| Compound | Functional | Electron barrier from the first layer into the second [eV] | Hole barrier from the first layer into the second [eV] | Theoretical first layer's gap [eV] | Theoretical second layer's gap [eV] |
|---|---|---|---|---|---|
| InAs0.375P0.625/In0.8125Al0.1875P, coherently strained to (001)-oriented InP | HSE06 + spin-orbit coupling | 0.428 | 0.292 | 0.956 | 1.676 |